Simulation summary

Formula  Symmetry  Theory  Maximum on-site magnetic moment [μB]  Magnetization [T]  Absolute value of the spin polarization at E_F [%]  Magnetic energy difference ΔE = E_other − E_FM (lowest-energy other order) [meV per magnetic atom]
IrMn2Te  P4/nmm  DFT-r2SCAN  3.74  0.00  0.0  -237.1
GeMn2Ni3  P4/mmm  DFT-r2SCAN  3.80  1.51  24  8